At the HSE06 hybrid DFT level, Ba3Sr3P3ICl2 (Cm) (-3.6% biaxial strain in the (001) plane) shows a lattice constant a of 7.639 Å, a lattice constant b of 13.23 Å, a lattice constant c of 8.283 Å, a density of 4.026 g/cm³, a mean distance to the nearest neighbour of 3.065 Å and a shortest distance from Cl to its first shell of neighbours of 3.280 Å.